amorphous phase of In-Ga-Zn-O with 2:1:1 cation stoichiometry, O atom (bonded to 2 Ga and 2 Zn; to 1 Ga and 3 Zn without the defect; 2.69 Å from the defect) at an O vacancy holding two H (charge 0; as two H on metals; the missing O was bonded to 2 Ga and 1 Zn; nearest metals Ga at 1.9 Å, Zn at 1.9 Å, Ga at 2.2 Å, Ga at 2.8 Å and In at 3.6 Å) by HSE06 on r2SCAN geometries (remark: such values missed their lab check; a learned potential made the glass; includes a lasting rearrangement of the glass; the sign means little, as η is near 1) -> ¹⁷O quadrupole coupling constant (C_Q) -2.41 MHz
gas-phase dissociative electron attachment e⁻ + InMe(OH2) → In(OH2) + CH3⁻ by ωB97M-V//ωB97X-D3(BJ) (remark: not checked against measurements) -> thermochemical reaction threshold ΔE(0 K) 2.28 eV
amorphous phase of In-Ga-Zn-O with 1:3:2 cation stoichiometry, O vacancy holding one H (charge 0; as H on metal; the missing O was bonded to 3 Ga; nearest metals Ga at 1.9 Å, Ga at 1.9 Å, Ga at 2.5 Å, Ga at 3.3 Å and Ga at 3.3 Å) by LAK on r2SCAN geometries (remark: not checked against measurements; a learned potential made the glass; this form is never the stable one in HSE06) -> rms width of the whole ESR spectrum from In, Ga and H hyperfine coupling 70.6 mT, standard deviation of the full EPR spectrum due to In, Ga and H hyperfine splittings excluding the largest-contributing nucleus 6.0 mT, participation ratio (PR) of the spin density as a fraction of a roughly 170-atom cell 0.041
amorphous Al2O3 surface bearing 7.2 OH groups per nm², reaction [C4H9O3P]H* + Mo(NtBu)2(NMe2)2 → [C4H9O3P]Mo(NtBu)2(NMe2)* + HNMe2 (Mo(NtBu)2(NMe2)2 = bis(tert-butylimido)bis(dimethylamido)molybdenum) at a full inhibitor layer of butylphosphonic acid (bound by BuPO3H2 + OH* → PC4H10O3* + H2O; 5.4 per nm²), supercell area of 1.11 nm² by ωB97M-V//r2SCAN+rVV10 (remark: not checked against measurements; a chelated product may be lower; one patch of a glass that a learned potential made; the reference layer relaxed to a lower form; the slab has a lower form) -> reaction energy before product desorption, relative to the separated reactants -0.35 eV, ΔEr for non-interacting reactants going to non-interacting products -0.01 eV
SiHCl3(ads) on a-InGaZnO4, OH site density 6.9 /nm², molecularly adsorbed at 0.86 per nm² by r2SCAN+rVV10 (remark: one small patch, and a learned potential made the glass; the surface is metastable, as it has a lower form; at best metastable, as a reacted form is lower in r2SCAN+rVV10; a bond of the surface opens) -> deformation energy of the surface 2.70 eV, E_def(adsorbate) 2.71 eV, interaction energy of the strained adsorbate and surface in the distortion/interaction analysis -6.75 eV, E_ads,nl (nonlocal dispersion part of the adsorption energy) -0.55 eV, adsorption ΔZPE 0.02 eV, ω_max of the adsorbate (harmonic) 1649 cm⁻¹
hydroxylated (101) surface of α-cristobalite SiO2, 4.9 OH nm⁻², all single silanols, reaction O-SiH2I* + H2O + H2O → O-SiH2(OH)* + HI + H2O (co-reactant's ligand exchange; following O-H* + SiH2I2 → O-SiH2I* + HI; the grafted Si is bonded to one O of the surface), surface supercell of 1.63 nm² by HSE06-D3(BJ)//r2SCAN+rVV10 (remark: r2SCAN+rVV10 missed its lab check on barriers; a higher saddle may lie on the way) -> forward barrier from an intermediate state 0.75 eV, transition state energy with respect to the isolated reactants -0.62 eV, activation energy of the reverse reaction starting from an intermediate 0.84 eV, overall barrier height, largest energy difference between any state and a later, higher one, counting desorption 1.54 eV
N2H4* → 2 NH2* on acac-precovered Rh(111) (1.3 acac/nm²), 1.57 nm² cell, acac: acetylacetonate by harmonic transition-state theory on r2SCAN+rVV10//rev-vdW-DF2 (remark: the same calculation in rev-vdW-DF2 missed its lab check on clean surfaces' barriers; any barrier to entering the layer is left out; the slab's lower magnetic state isn't used) -> common logarithm of the reaction probability per surface collision from the gas phase at 300 °C, layer blocking not included 0.0
monoclinic HfO2, substitutional phosphorus on the oxygen site, O site surrounded by 4 Hf atoms averaging 2.20 Å away, m_tot(q = +3) = 0 μB, m_tot(q = +2) = 1 μB, q = +2 not in its ground-state configuration by HSE06 (remark: it has rearranged away from the named sites; one charge is never the lowest (negative U)) -> (2+/3+) thermodynamic transition level above the valence band edge 4.48 eV, (2+/3+) thermodynamic transition level below the conduction band edge 1.23 eV
β-Ga2O3, substitutional gold on the gallium site, charge +2, on the Ga site with 6 O at 1.94 to 2.07 Å, atom: Ga with 6 O at 1.90 to 2.17 Å, 3.2 Å from the defect by HSE06 ΔSCF on r2SCAN geometries (remark: such values missed their lab check, which had only other elements) -> Ga 2p binding energy shift with respect to the corresponding site in the pristine bulk 0.86 eV, Ga 2p core-level binding energy shift relative to the average over Ga sites in the perfect crystal 0.81 eV
gas-phase ion-pair formation e⁻ + Si(allyl)H3 → Si(allyl)H2⁺ + H⁻ + e⁻ by r2SCAN-D4//ωB97X-D3(BJ) (remark: not checked against measurements) -> thermochemical reaction threshold ΔE(0 K) 9.57 eV
reaction Mo(PhEt)* + O* → Mo(cyclo[C(CHCH3)CHCHCHCHCH])* + OH* on Mo(111), PhEt: ethylbenzene by harmonic transition-state theory on rev-vdW-DF2 (remark: this method missed its lab check on barriers) -> log10(kf/s⁻¹) at 200 °C, per site at unit coverages 3.0, log10(kf/s⁻¹) at 300 °C, per site at unit coverages 4.5, log10(kf/s⁻¹) at 400 °C, per site at unit coverages 5.7, lg(k_rev/s⁻¹) at 300 °C, site-normalised, unit coverages 7.9
the gas-phase dissociative ionization e⁻ + SnF3Cl → SnF2Cl⁺ + F + 2 e⁻ by CCSD(T)//ωB97X-D3(BJ) (remark: not checked against measurements) -> thermochemical reaction threshold ΔE(0 K) 14.19 eV
Ge + Lu system (two neutral atoms in free space), lowest electronic state found, classical scattering, repulsive part of the potential, vs. center-of-mass energy by scalar-relativistic MP2 (remark: not checked against measurements) -> elastic momentum-transfer cross section Qm at 100 eV 4.52 Å²
tin-doped InP (F-43m) with a dopant concentration of 6.1×10²⁰ atoms/cm³ (3.12% of the indium replaced), neutral dopants in a periodic supercell, lattice constants fixed at the undoped r2SCAN+rVV10 values, without SOC by LAK on r2SCAN geometries (remark: not checked against measurements; its carriers are neither clearly free nor bound) -> ΔEV on doping (host-core aligned) -0.031 eV, spectral weight PKm(k) of the valence band edge state 100 %, fraction of the valence band edge state on tin 0.5 %, VBM spin splitting (minority − majority) 0.009 eV
wurtzite-type Al0.67Sc0.33N doped with hafnium on 4.17% of the cation sites and carbon on 4.17% of the anion sites, stress-free, Al30Sc16Hf2C2N46 SQS supercell, one configuration by r2SCAN+rVV10 -> N effective coordination number 3.8, mean N bond length 1.958 angstrom, C effective coordination number 4.1, mean C bond length 2.025 angstrom
(110) facet of NiAl, Al/Ni-terminated, with adsorbed NH2, A = 0.94 nm² by rev-vdW-DF2 (remark: the surface itself rearranges) -> surface work function at 10.7 adsorbates/nm² 2.60 eV, average net Bader charge on each adsorbate at 10.7 nm^-2 -0.72 e, surface work function at 12.8 adsorbates/nm² 3.11 eV, average net Bader charge on each adsorbate at 12.8 nm^-2 -0.74 e